DFT results

The (11-20) surface of BaVF6 (R-3m) (11.1 Å film) was studied in HSE06 hybrid DFT, where its average distance from each atom to its closest neighbor equals 1.948 angstrom, its geometric slab thickness excluding atomic radii equals 9.908 angstrom and its minimum nearest-neighbour distance equals 1.787 angstrom. Within r2SCAN meta-GGA, the (110) surface of CoCr2Te4 (C2/m) (11.2 Å film) is found to have an average distance from each atom to its closest neighbor of 2.639 angstrom, a geometric slab thickness excluding atomic radii of 10.36 angstrom and a minimum nearest-neighbour distance of 2.572 angstrom.